monoclinic zirconia [P2_1/c, monoclinic], Ba on the Zr site (Ba_{Zr}), charge -1, spin 1/2, about C1 symmetry, nucleus: Zr with 7 O at 2.01 to 2.74 Å, 2.74 Å from the atom with the most spin by r2SCAN on HSE06 geometries (remark: this charge is never the stable one; the isotropic part is numerically unsure by about 3 MHz; the isotropic part lacks core polarization; in a test radical the isotropic part was over 25% off the all-electron value) → ⁹¹Zr Fermi contact term A_iso 9.09 MHz